Calculated properties

- ZnPt2In (Pmm2), +0.5% biaxial strain in the (010) plane: MACE-MPA-0 (machine-learned potential) V/N 16.6 Å3/atom
- Ta-Mo compound Ta4Mo (P-1, #2): PET-OMat-S (machine-learned potential) V/N 17.7 Å3/atom
- BaZnBiF (P4/nmm): PET-MAD-S 1.6 (machine-learned potential) V/N 25.2 Å3/atom
- Al2PN (P-4m2, #115): PET-MAD-S 1.6 (machine-learned potential) V/N 14.8 Å3/atom
- Zr-Au-Zn compound Zr2AuZn (I4/mmm, #139): HSE12 V/N 19.1 Å3/atom
- Ga4AlP3As2 (R3m, #160), -1.5% biaxial strain in the (10-10) plane: MACE-MPA-0+D3(BJ) (machine-learned potential) V/N 20.8 Å3/atom
- Cd4STe3 (Amm2): PBEsol V/N 31.7 Å3/atom
- La2GaSi3 (Pmm2): HSE06 V/N 21.9 Å3/atom
- wurtzite BeSe: PET-MAD-S 1.6+D3(BJ) (machine-learned potential) V/N 17.0 Å3/atom
- hafnium zirconium oxide (HfZrO4) (Cmmm, #65): r²SCAN V/N 12.6 Å3/atom
- molybdenum tungsten oxide (MoWO6) (P4/n, #85): PET-MAD-S 1.6 (machine-learned potential) V/N 13.7 Å3/atom
- manganese platinum bismuth antimonide (Mn4Pt4BiSb3) (P-43m, #215): PBEsol V/N 19.7 Å3/atom
- Cs2ZrBr5I (I4mm, #107), +0.8% biaxial strain in the (100) plane: r²SCAN V/N 39.1 Å3/atom
- SrZnOTe (P63mc, #186): PBEsol V/N 22.8 Å3/atom
- Ag2CuSbSe4 (I-4, #82): GAM V/N 28.6 Å3/atom
- BaHOBr (P63mc, #186): LAK V/N 24.1 Å3/atom